Calculated properties

We ran DFT-PBEsol on a (11-20)-oriented CrNbCN surface [R3m, rhombohedral] (film thickness 4.6 Å) and found that its average nearest-neighbor distance ⟨d_NN⟩ is 1.938 angstrom, its separation of the film's two opposite outermost atomic planes is 3.144 angstrom and its shortest interatomic distance d_min is 1.880 angstrom.
When indium niobate [P2/c, monoclinic] is calculated with DFT-PBEsol, the average distance between Nb and its 6 nearest neighbours is 2.000 angstrom.
When ScCu2Al intermetallic [Fm-3m, cubic] is calculated with MACE-MPA-0 (machine-learned potential), the E_f is -0.4 eV/atom.
When MgPdAg4Au2 [Fmmm] is calculated with r2SCAN-L, the calculated E_g is 0.0 eV.